Calculated properties

With PET-OMat-S (machine-learned potential), we obtain for As₂In₄NP (R3m) a bulk elastic modulus of 58 GPa.

Calculations on HPPb₂ (P3m1) with LDA yield a density of states N(E) averaged over approximately EF ± 0.2 eV of 0.262 states/eV per atom and a ⟨vF⟩ of 6.208 10⁵ m/s.

Calculations on BaO₆PbTi₂ (Fm3̄m) with PET-MAD-S 1.6 (machine-learned potential) yield an average volume per atom of 12.4 Å³/atom.

Calculations on SnGe2Si3N8 (Pm) (-1% uniaxial strain along [010]) with GGA-PBE yield a maximum first-shell Sn–neighbour separation r_max of 2.026 Å and an average transverse strain of 0.163 %.

With PBE+D3(BJ), we obtain for WMoSe4 (C2/m) (-4.5% uniaxial strain along [010]) a strain energy per atom of 26.73 meV/atom and a stress along the uniaxial loading direction (positive for tension) of -10.06 GPa.

With LDA, we obtain for InLiO (P4/mmm) (+1.5% biaxial strain in the (001) plane) an average volume per atom of 13.2 Å³/atom.

Calculations on ordered Sc₀.₇₅In₀.₂₅N (R3̄m) (+3.6% uniaxial strain along [1-100]) with GGA-PBEsol yield a hole eff. mass (directional harmonic avg.) of 0.393 m_0.

Calculations on F₂Ge (Pnma) (+3% uniaxial strain along [010]) with LDA (remark: doubtful) yield a hole eff. mass (directional harmonic avg.) of 5.453 m_0.